{"formula": "Co at the coincidence interface of Mo(110) with β-Si3N4(0001)", "case": "one solute atom per 1.05 nm², matched at 15:2 surface cells, rotated by 19.5°, Si3N4 strained by 3.6% and 1.5%", "xc": "RPBE", "remark": "the same calculation in r2SCAN missed its lab check; an idealized interface, with no sites tried inside the Si3N4; includes a transfer of charge that parted faces wouldn't have", "Rice-Wang change in the work of separation per solute atom (negative if embrittling) (solute on the Si3N4 fracture surface) [eV]": 0.80}
{"formula": "Si on the Al site at the Σ11 (113)[1-10] symmetric tilt grain boundary in L1_2 Al3Sc", "case": "one solute atom per 1.11 nm²", "xc": "PBEsol", "remark": "not checked against measurements", "Rice-Wang change in the work of separation per solute atom (negative if embrittling) (solute at its most stable site on either fracture surface) [eV]": -0.45}
{"formula": "O at the Mo/TaN coincidence phase boundary, (110) plane of Mo against the N-terminated (0001) plane of WC-type TaN", "case": "one solute atom per 1.05 nm², matched at 15:14 surface cells, rotated by 0.4°, TaN strained by 1.4% and -0.7%", "xc": "RPBE", "remark": "the same calculation in r2SCAN missed its lab check; an idealized interface, with no sites tried inside the TaN; the fracture surfaces are metastable", "Rice-Wang change in the work of separation per solute atom (negative if embrittling) (solute on the TaN fracture surface) [eV]": -1.56}
{"formula": "Sn substituting for Co at the Σ11 (113)[1-10] symmetric tilt grain boundary in fluorite CoSi2", "case": "one solute atom per 0.94 nm²", "xc": "PBEsol", "remark": "not checked against measurements; the fracture surfaces are metastable", "Rice-Wang change in the work of separation per solute atom (negative if embrittling) (solute left where the cleavage finds it) [eV]": -2.84}
{"formula": "interstitial H at the coincidence interface of B20 CoSi(001) with O-terminated α-quartz SiO2(0001)", "case": "one solute atom per 1.54 nm², matched at 8:7 surface cells, rotated by 0°, SiO2 strained by 2.9% and 1.8%", "xc": "PBEsol", "remark": "the same calculation in r2SCAN missed its lab check; an idealized interface, with no sites tried inside the SiO2; the partner has distorted; the host has moments that may be an artifact; the interface was relaxed in a higher electronic state; the conductor would break within itself first; the fracture surfaces are metastable; the bare oxygen-rich face may have a lower form", "Rice-Wang change in the work of separation per solute atom (negative if embrittling) (solute on the CoSi fracture surface) [eV]": -0.04}
{"formula": "scandium at the Σ9 (114)[1-10] symmetric tilt grain boundary in bcc molybdenum", "case": "one solute atom per 0.84 nm²", "xc": "PBEsol", "remark": "only its sign in r2SCAN was checked against measurements", "Rice-Wang change in the work of separation per solute atom (negative if embrittling) (solute at its most stable site on either fracture surface) [eV]": -0.23}
{"formula": "interstitial N at the Σ5 (310)[001] symmetric tilt grain boundary in θ-CuAl2", "case": "one solute atom per 0.91 nm²", "xc": "RPBE", "remark": "not checked against measurements", "Rice-Wang change in the work of separation per solute atom (negative if embrittling) (solute left where the cleavage finds it) [eV]": -0.22}
{"formula": "silicon on Ru sites in the RuAl(110) / Ta-terminated WC-type TaN(0001) coincidence interface", "case": "one solute atom per 1.51 nm², matched at 6:10 surface cells, rotated by 24.7°, TaN strained by 1.6% and -0.5%", "xc": "r²SCAN", "remark": "this method missed its lab check; an idealized interface, with no sites tried inside the TaN; a lower, rearranged form isn't counted; the host has moments that may be an artifact; the conductor would break within itself first", "Rice-Wang change in the work of separation per solute atom (negative if embrittling) (solute on the TaN fracture surface) [eV]": -0.55, "change in the work of separation per area (solute on the TaN fracture surface) [J/m²]": -0.06}
{"formula": "O (interstitial) at the (110) NiAl // (0001) Ru coincidence interface", "case": "one solute atom per 0.93 nm², matched at 8:15 surface cells, rotated by 30°, Ru strained by -0.2% and -2.2%", "xc": "r²SCAN", "remark": "this method missed its lab check; an idealized interface, with no sites tried inside the Ru; the conductor would break within itself first", "Rice-Wang change in the work of separation per solute atom (negative if embrittling) (solute on the Ru fracture surface) [eV]": -1.76, "change in the work of separation per area (solute on the Ru fracture surface) [J/m²]": -0.30}
{"formula": "S substituting for Si at the (101) twin boundary in C54 TiSi2", "case": "one solute atom per 0.80 nm², with a the shortest axis and c the longest", "xc": "RPBE", "remark": "not checked against measurements", "Rice-Wang change in the work of separation per solute atom (negative if embrittling) (solute at its most stable site on either fracture surface) [eV]": -2.10}
{"formula": "Cu at the hcp Ru (21-31) twin grain boundary", "case": "one solute atom per 0.93 nm²", "xc": "RPBE", "remark": "only its sign in r2SCAN was checked against measurements", "Rice-Wang change in the work of separation per solute atom (negative if embrittling) (solute left where the cleavage finds it) [eV]": -0.81}
{"formula": "N (interstitial) at the (111) Al3Sc // (0001) Ti coincidence interface", "case": "one solute atom per 0.87 nm², matched at 1:4 surface cells, rotated by 0°, Ti strained by -1.6% and -1.6%", "xc": "RPBE", "remark": "the same calculation in r2SCAN missed its lab check; an idealized interface, with no sites tried inside the Ti; a lower, rearranged form isn't counted; the conductor would break within itself first", "Rice-Wang change in the work of separation per solute atom (negative if embrittling) (solute on the Al3Sc fracture surface) [eV]": 0.80}